Al5Rh2Nb [#8] was studied in DFT (r2SCAN), where its calculated density equals 6.012 g/cm³, its ⟨dNN⟩ equals 2.548 Å, its lattice parameter a equals 18.40 Å, its b-axis length equals 2.942 Å, its c-axis lattice parameter equals 4.430 Å and its conventional unit cell angle β equals 93.11 degrees. Co2Cu3Au3 [P2/m] was studied in DFT (r2SCAN), where its calculated density equals 13.34 g/cm³, its ⟨dNN⟩ equals 2.622 Å, its lattice parameter a equals 4.485 Å, its b-axis length equals 2.761 Å, its c-axis lattice parameter equals 9.131 Å and its conventional unit cell angle β equals 97.90 degrees. CoPt6Si7 [#123] was studied in DFT (PBEsol), where its calculated density equals 12.43 g/cm³, its ⟨dNN⟩ equals 2.583 Å, its lattice parameter a equals 2.953 Å, its c-axis lattice parameter equals 21.85 Å and its average Pt-site bond length (first coordination sphere) equals 2.707 Å. GaCd2LiSe3S [#1] was studied in hybrid DFT (HSE06), where its calculated density equals 4.670 g/cm³, its ⟨dNN⟩ equals 2.433 Å, its lattice parameter a equals 7.124 Å, its b-axis length equals 7.132 Å and its c-axis lattice parameter equals 8.408 Å. Within hybrid DFT (HSE06), sodium hexafluorotantalate [#166] is found to have a calculated density of 3.913 g/cm³, a ⟨dNN⟩ of 2.055 Å, a lattice parameter a of 5.501 Å, a c-axis lattice parameter of 15.44 Å and an avg. NN distance at the Na site (12 neighbors) of 3.112 Å. Within DFT (PBEsol), Ga3Co2 [#116] is found to have a calculated density of 8.214 g/cm³, a ⟨dNN⟩ of 2.297 Å, a lattice parameter a of 5.630 Å, a c-axis lattice parameter of 8.342 Å and an average Ga-site bond length (first coordination sphere) of 2.387 Å. WLi2NaO4 [#121] was studied in DFT (r2SCAN), where its calculated density equals 5.048 g/cm³, its ⟨dNN⟩ equals 1.951 Å, its lattice parameter a equals 5.279 Å, its c-axis lattice parameter equals 6.722 Å and its avg. NN distance at the W site (4 neighbors) equals 1.848 Å. Ti2V3Cu [R-3m] was studied in DFT (r2SCAN), where its calculated density equals 6.028 g/cm³, its ⟨dNN⟩ equals 2.579 Å, its lattice parameter a equals 4.843 Å, its c-axis lattice parameter equals 12.70 Å and its avg. NN distance at the Cu site (6 neighbors) equals 2.536 Å. Ru5Ni2Sn4 [P3m1] was studied in DFT (r2SCAN), where its calculated density equals 10.24 g/cm³, its ⟨dNN⟩ equals 2.608 Å, its lattice parameter a equals 4.361 Å, its c-axis lattice parameter equals 10.80 Å and its average Sn-site bond length (first coordination sphere) equals 2.785 Å. Within DFT (r2SCAN), ordered HfGe0.5Si0.5O4 [#82] is found to have a calculated density of 8.147 g/cm³, a ⟨dNN⟩ of 1.781 Å, a lattice parameter a of 4.780 Å and a c-axis lattice parameter of 10.45 Å. Within DFT (r2SCAN), BiO2 [P42/mnm] (started as Imma) is found to have a calculated density of 8.656 g/cm³, a ⟨dNN⟩ of 2.224 Å, a lattice parameter a of 5.111 Å, a c-axis lattice parameter of 3.539 Å and a closest interatomic contact involving bismuth of 2.224 Å. Within DFT (r2SCAN), ordered Ti0.25Zr0.75Pt [#47] is found to have a calculated density of 12.65 g/cm³, a ⟨dNN⟩ of 2.742 Å, a lattice parameter a of 3.360 Å, a b-axis length of 4.486 Å and an average Pt-site bond length (first coordination sphere) of 2.970 Å.